First-principles data

ωB97M-V//ωB97X-D3(BJ) run on gaseous PtBr(CO), name: bromo(carbonyl)platinum (remark: not checked against measurements) finished: VIE = 9.64 eV, IP_ad = 9.68 eV
ωB97M-V//ωB97X-D3(BJ) run on gaseous PbO, name: lead monoxide (remark: not checked against measurements; unsure, as CCSD(T) disagrees) finished: VIE = 9.29 eV, IP_ad = 8.97 eV
ωB97M-V//ωB97X-D3(BJ) run on gaseous Ru(CO)2(PF3), name: dicarbonyl(trifluorophosphine)ruthenium (remark: not checked against measurements) finished: VIE = 7.94 eV, IP_ad = 7.11 eV, VEA = 1.50 eV, adiabatic EA = 1.90 eV, VDE (anion) = 2.40 eV
ωB97M-V//ωB97X-D3(BJ) run on gaseous Y(NH2)2, name: diamidoyttrium (remark: not checked against measurements) finished: VIE = 5.48 eV, IP_ad = 5.41 eV, VEA = 0.69 eV, adiabatic EA = 0.76 eV, VDE (anion) = 0.75 eV
B2GP-PLYP-D3(BJ)//ωB97X-D3(BJ) run on gaseous BMe2I, name: iododimethylborane finished: VIE = 9.28 eV, IP_ad = 9.10 eV
PBE0-D3(BJ)//ωB97X-D3(BJ) run on gaseous MoCl3(NCMe)2, name: bis(acetonitrile)trichloromolybdenum (remark: not checked against measurements) finished: VIE = 6.54 eV, IP_ad = 5.96 eV, VEA = 0.79 eV, AEA to a weakly bound anionic complex of fragments = 1.70 eV, negative-ion vertical detachment energy (ion made up of loosely held fragments) = 3.03 eV
CCSD(T)//ωB97X-D3(BJ) run on gaseous Zr(NMe2)(OH)2, name: (dimethylamido)dihydroxozirconium (remark: not checked against measurements) finished: VIE = 5.98 eV, IP_ad = 5.90 eV, VEA = 0.27 eV
ωB97M-V//ωB97X-D3(BJ) run on gaseous Bi(vinyl)3, name: trivinylbismuth (remark: not checked against measurements) finished: VIE = 8.44 eV, IP_ad = 7.96 eV
ωB97M-V//ωB97X-D3(BJ) run on gaseous OF2, name: oxygen difluoride (remark: not checked against measurements) finished: VIE = 13.23 eV, adiabatic electron affinity (anion optimises to a greatly stretched structure) = 2.47 eV, vertical detachment energy (VDE) of the highly stretched anion = 4.04 eV
r²SCAN-D4//ωB97X-D3(BJ) run on gaseous BCl(NMe3), name: chloro(trimethylamine)boron (remark: not checked against measurements) finished: VIE = 6.44 eV, IP_ad = 5.72 eV
ωB97M-V//ωB97X-D3(BJ) run on gaseous ZrH3, name: zirconium trihydride (remark: not checked against measurements) finished: VIE = 7.65 eV, IP_ad = 7.41 eV, VEA = 0.51 eV
PBE0-D3(BJ)//ωB97X-D3(BJ) run on gaseous RuCp, name: (cyclopentadienyl)ruthenium finished: VIE = 5.76 eV